{"compound": "wurtzite GaN", "space_group": "P63mc", "system": "B on Ga's site next to interstitial H", "method": "r2SCAN", "E_bind (B_Ga (q = 0) + Hᵢ (q = +1) -> (B_Ga–Hᵢ) (q = +1), > 0 is attractive) [eV]": 1.46}
{"compound": "wurtzite ZnO", "system": "pair made of a Cl dopant on an O site and a Cl dopant on an O site (Cl_O–Cl_O)", "method": "PBE0", "E_bind (Cl_O (q = +1) + Cl_O (q = +1) -> (Cl_O–Cl_O) (q = +2), > 0 is attractive) [eV]": -0.49}